First-principles data

FeHf2ZrN5 (Cm) | DFT-r2SCAN | maximum on-site magnetic moment: 3.13 μB | saturation magnetization: 0.00 T | absolute DOS spin polarization at EF: 0.00 %